We ran r2SCAN with HSE06 band edges on the HfGe/gallium phosphide (110) interface (remark: this method failed its lab check) and found that its Schottky barrier Φ$_{n}$ is 0.98 eV and its Schottky barrier Φ$_{p}$ is 1.25 eV.

We ran r2SCAN+rVV10 with HSE06 band edges on the tungsten disilicide (110)/1L MoSi$_{2}$N$_{4}$ contact (remark: this method failed a lab check: a barrier's change between two contacts, against spectra) and found that its Schottky barrier Φ$_{n}$ is 0.402 eV and its Schottky barrier Φ$_{p}$ is 1.975 eV.

When amorphous Sr0.5Ti0.5O0.91N0.39 on GaN is calculated with r2SCAN with hybrid band edges (remark: a learned potential made the glass; this method failed a lab check: barrier for electrons), the electron tunneling barrier is 1.273 eV.

We ran r2SCAN with HSE06 band edges on the Sc$_{5}$Sn$_{3}$/gallium antimonide (110) interface (remark: this method failed its lab check) and found that its Schottky barrier Φ$_{n}$ is 0.22 eV and its Schottky barrier Φ$_{p}$ is 0.32 eV.

When fcc gold(111) deposited on orthorhombic indium phosphate (011) is calculated with r2SCAN+rVV10 with HSE06 band edges (remark: this method failed a lab check: a barrier's change between two metals on one substrate), the Schottky barrier Φ$_{n}$ is 1.83 eV and the Schottky barrier Φ$_{p}$ is 2.70 eV.

We ran r2SCAN with hybrid band edges on amorphous Ga$_{0.7}$Zr$_{0.3}$O$_{1.65}$/gallium nitride (remark: a learned potential made the glass; this method failed a lab check: barrier for electrons) and found that its electron tunneling barrier is 0.908 eV.

When Hf on Si(001) is calculated with r2SCAN with HSE06 band edges, the Schottky barrier Φ$_{n}$ is 0.12 eV and the Schottky barrier Φ$_{p}$ is 1.00 eV. When Hf on Si is measured, the Schottky barrier for electrons is 0.58 eV (n-type Si) and the Schottky barrier for holes is 0.56 eV (single crystal, (100) face, p-type, H-terminated surface, as-deposited, I-V temperature dependence).

We ran r2SCAN+rVV10 with HSE06 band edges on a film of osmium(0001) on lanthanum oxychloride (001) and found that its Schottky barrier Φ$_{n}$ is 1.91 eV.

We ran r2SCAN with HSE06 band edges on the dimolybdenum nitride/indium phosphide (100) interface (remark: this method failed its lab check) and found that its Schottky barrier Φ$_{n}$ is 0.28 eV and its Schottky barrier Φ$_{p}$ is 1.06 eV.

We ran r2SCAN+rVV10 with HSE06 band edges on Pnnm Ti2Se(100) on Fd-3m La2Hf2O7(110) (remark: this method failed a lab check: a barrier's change between two metals on one substrate) and found that its Schottky barrier Φ$_{n}$ is 1.96 eV and its Schottky barrier Φ$_{p}$ is 3.95 eV.

We ran r2SCAN+rVV10 with HSE06 band edges on orthorhombic AuSn$_{4}$(110) deposited on cubic sodium sulfide (110) (remark: this method failed a lab check: a barrier's change between two metals on one substrate) and found that its Schottky barrier Φ$_{n}$ is 0.88 eV and its Schottky barrier Φ$_{p}$ is 2.71 eV.

We ran r2SCAN with HSE06 band edges on the gadolinium disilicide/silicon(110) interface, with interfacial Se (remark: this method failed its lab check; 4f levels left out) and found that its Schottky barrier Φ$_{n}$ is 0.69 eV and its Schottky barrier Φ$_{p}$ is 0.43 eV.

When tantalum nitride (10$\bar{1}$0) [P$\bar{6}$m2] deposited on hexagonal copper aluminum oxide (10$\bar{1}$0) is calculated with r2SCAN+rVV10 with HSE06 band edges (remark: this method failed a lab check: a barrier's change between two metals on one substrate), the Schottky barrier Φ$_{n}$ is 2.24 eV and the Schottky barrier Φ$_{p}$ is 1.26 eV.

We ran r2SCAN+rVV10 with HSE06 band edges on Fm-3m YP(100) on P42/ncm AuI(001) (remark: this method failed a lab check: a barrier's change between two metals on one substrate) and found that its Schottky barrier Φ$_{n}$ is 1.07 eV and its Schottky barrier Φ$_{p}$ is 1.03 eV.

We ran r2SCAN with HSE06 band edges on the YSn$_{3}$/SiGe(110) interface (remark: this method failed its lab check) and found that its Schottky barrier Φ$_{n}$ is 0.77 eV and its Schottky barrier Φ$_{p}$ is 0.26 eV.

When Ta2Si on GaSb(110) is calculated with r2SCAN with HSE06 band edges (remark: this method failed its lab check), the Schottky barrier Φ$_{n}$ is 0.31 eV and the Schottky barrier Φ$_{p}$ is 0.23 eV.

When tetragonal molybdenum dioxide (100) deposited on trigonal hafnium disulfide (0001) is calculated with r2SCAN+rVV10 with HSE06 band edges (remark: this method failed a lab check: a barrier's change between two metals on one substrate), the Schottky barrier Φ$_{n}$ is 0.65 eV and the Schottky barrier Φ$_{p}$ is 1.19 eV.

When tetragonal Nb$_{3}$Si$_{2}$(110) deposited on orthorhombic antimony trisulfide (100) is calculated with r2SCAN+rVV10 with HSE06 band edges (remark: this method failed a lab check: a barrier's change between two metals on one substrate), the Schottky barrier Φ$_{n}$ is 0.77 eV and the Schottky barrier Φ$_{p}$ is 1.01 eV.

We ran r2SCAN on Ge(001)/NiGe(212) heterointerface with P atoms occupying Ge sites (1.55×10¹⁴/cm²) (remark: the Fermi level reaches a band edge; an idealized interface; this method failed its lab check) and found that its electron barrier height is 0.34 eV and its SBH for holes is 0.02 eV.

When the copper/gallium antimonide (100) interface is calculated with r2SCAN with HSE06 band edges (remark: this method failed a lab check: a barrier's change between two contacts on one III–V crystal; this method failed a lab check: a barrier's change between two nitrides or other such compounds on Si or Ge), the Schottky barrier Φ$_{n}$ is 0.37 eV and the Schottky barrier Φ$_{p}$ is 0.16 eV. When Cu on GaSb is measured, the Schottky barrier for electrons is 0.47 eV (300 K, n-type, highest reported value).

When amorphous Al0.7Ti0.3O1.65 on Ge is calculated with r2SCAN with hybrid band edges (remark: a learned potential made the glass; this method failed its lab check), the electron tunneling barrier is 2.019 eV and the hole tunneling barrier is 3.42 eV.

We ran r2SCAN with HSE06 band edges on the tin/N-terminated diamond(111) interface (remark: this method failed its lab check) and found that its Schottky barrier Φ$_{n}$ is 1.03 eV and its Schottky barrier Φ$_{p}$ is 4.26 eV.

When hexagonal pentatitanium trisilicide (10$\bar{1}$0) deposited on zinc-blende aluminum antimonide (110) is calculated with r2SCAN+rVV10 with HSE06 band edges (remark: this method failed a lab check: a barrier's change between two metals on one substrate), the Schottky barrier Φ$_{n}$ is 1.10 eV and the Schottky barrier Φ$_{p}$ is 0.45 eV.

When hexagonal titanium(10$\bar{1}$1) deposited on tetragonal AlInP$_{2}$(100) [zincblende (110)] is calculated with r2SCAN+rVV10 with HSE06 band edges (remark: this method failed a lab check: a barrier's change between two metals on one substrate), the Schottky barrier Φ$_{n}$ is 1.31 eV and the Schottky barrier Φ$_{p}$ is 0.88 eV.

We ran r2SCAN+rVV10 with HSE06 band edges on a film of CuPd(110) on yttrium orthoaluminate (100) and found that its Schottky barrier Φ$_{n}$ is 3.81 eV.

When YIn on Ge(111) is calculated with r2SCAN with HSE06 band edges (remark: this method failed its lab check), the Schottky barrier Φ$_{n}$ is 0.45 eV and the Schottky barrier Φ$_{p}$ is 0.20 eV.

We ran r2SCAN with hybrid band edges on amorphous Sc$_{0.6}$Si$_{0.4}$O$_{1.03}$N$_{0.44}$/silicon (remark: a learned potential made the glass; this method failed its lab check) and found that its electron tunneling barrier is 1.802 eV and its hole tunneling barrier is 2.37 eV.

When Fm-3m ZrN(100) on F-43m GaP(110) is calculated with r2SCAN+rVV10 with HSE06 band edges (remark: this method failed a lab check: a barrier's change between two metals on one substrate), the Schottky barrier Φ$_{n}$ is 1.53 eV and the Schottky barrier Φ$_{p}$ is 0.68 eV.

We ran r2SCAN+rVV10 with HSE06 band edges on fcc nickel(110) deposited on cubic cadmium selenide (110) (remark: this method failed a lab check: a barrier's change between two metals on one substrate) and found that its Schottky barrier Φ$_{n}$ is -0.27 eV and its Schottky barrier Φ$_{p}$ is 1.66 eV.

We ran r2SCAN with HSE06 band edges on Ta5Sb4 on O-terminated diamond(001) (remark: this method failed its lab check) and found that its Schottky barrier Φ$_{n}$ is 2.69 eV and its Schottky barrier Φ$_{p}$ is 2.60 eV.

We ran r2SCAN with HSE06 band edges on the nickel disilicide/CdZnTe$_{2}$(001) interface (remark: this method failed a lab check: a barrier's change between two contacts on one III–V crystal; this method failed a lab check: a barrier's change between two nitrides or other such compounds on Si or Ge) and found that its Schottky barrier Φ$_{n}$ is 0.68 eV and its Schottky barrier Φ$_{p}$ is 0.79 eV.

We ran r2SCAN+rVV10 with HSE06 band edges on the lead(111)/1L phosphorene contact (remark: this method failed a lab check: a barrier's change between two contacts, against spectra) and found that its Schottky barrier Φ$_{n}$ is 0.358 eV and its Schottky barrier Φ$_{p}$ is 1.159 eV.